With r²SCAN, we obtain for chromium(III) sulfide [R-3c] (transition: Curie) an energy of disordered spins above the order of 41 meV per spin, a share of their size that disordered spins keep of 96 % and a change of pressure as the spins disorder of -0.5 GPa. Calculations on rhombohedral Y2Fe17 [R-3m] (transition: Curie) with r²SCAN yield an energy of disordered spins above the order of 298 meV per spin, a share of their size that disordered spins keep of 93 % and a change of pressure as the spins disorder of -1.5 GPa. With r²SCAN, we obtain for Ba2MnTeO6 [Fm-3m] (transition: Néel) an energy of disordered spins above the order of 6 meV per spin, a share of their size that disordered spins keep of 100 % and a change of pressure as the spins disorder of 0.0 GPa. With r²SCAN, we obtain for iron telluride [P4_2/mmc] (transition: Néel) an energy of disordered spins above the order of 23 meV per spin, a share of their size that disordered spins keep of 101 % and a change of pressure as the spins disorder of 0.7 GPa. Calculations on Co2Mn2OS3 [C2] (transition: Curie) with r²SCAN yield an energy of disordered spins above the order of 85 meV per spin, a share of their size that disordered spins keep of 101 % and a change of pressure as the spins disorder of 1.4 GPa. Calculations on FeO(OH) [P1] (transition: Curie) with r²SCAN yield an energy of disordered spins above the order of 59 meV per spin, a share of their size that disordered spins keep of 100 % and a change of pressure as the spins disorder of 0.3 GPa. Calculations on CuCrF6 [P2/c] (transition: Néel) with r²SCAN yield an energy of disordered spins above the order of 78 meV per spin, a share of their size that disordered spins keep of 102 % and a change of pressure as the spins disorder of 0.5 GPa. Calculations on tetragonal triiron boride [I-4] (transition: Curie) with r²SCAN yield an energy of disordered spins above the order of 240 meV per spin, a share of their size that disordered spins keep of 92 % and a change of pressure as the spins disorder of -1.3 GPa. Calculations on A-site-ordered perovskite Cu3Mn4ThO12 (transition: Curie) with r²SCAN yield an energy of disordered spins above the order of 304 meV per spin, a share of their size that disordered spins keep of 93 % and a change of pressure as the spins disorder of -1.5 GPa. Calculations on MnRuAs [P-62m] (transition: Curie) with r²SCAN yield an energy of disordered spins above the order of 114 meV per spin, a share of their size that disordered spins keep of 99 % and a change of pressure as the spins disorder of 0.2 GPa. Calculations on Th2Co15Cu2 [R-3m] (transition: Curie) with r²SCAN yield an energy of disordered spins above the order of 228 meV per spin, a share of their size that disordered spins keep of 86 % and a change of pressure as the spins disorder of 0.3 GPa. With r²SCAN, we obtain for YMn6GaGe5 [P-6m2] (transition: Néel) an energy of disordered spins above the order of 85 meV per spin, a share of their size that disordered spins keep of 103 % and a change of pressure as the spins disorder of 1.7 GPa. Calculations on Mn3IrC [Pm-3m] (transition: Néel) with r²SCAN yield an energy of disordered spins above the order of 59 meV per spin, a share of their size that disordered spins keep of 102 % and a change of pressure as the spins disorder of 2.4 GPa. With r²SCAN, we obtain for Ca2ReTcO6 [P2_1/c] (transition: Curie) an energy of disordered spins above the order of 142 meV per spin, a share of their size that disordered spins keep of 106 % and a change of pressure as the spins disorder of 1.4 GPa. With GGA-PBE, we obtain for Fe6ZnInH2 [Fm-3m] (transition: Curie) an energy of disordered spins above the order of 189 meV per spin, a share of their size that disordered spins keep of 93 % and a change of pressure as the spins disorder of 0.2 GPa. Calculations on manganese ferrite [R3m] (transition: Curie) with r²SCAN yield an energy of disordered spins above the order of 162 meV per spin, a share of their size that disordered spins keep of 101 % and a change of pressure as the spins disorder of 2.2 GPa.